Simulation summary

r2SCAN run on NaRuO2 (R-3m), (11-20) surface, 4.7 Å film finished: maximum site-projected spin moment = 1.420 μ_B
HSE06 run on manganese selenide (C2/m), neutral Se interstitial (Seᵢ), 36-atom supercell at +2% (112̄0) epitaxial strain finished: maximum site-projected spin moment = 4.403 μ_B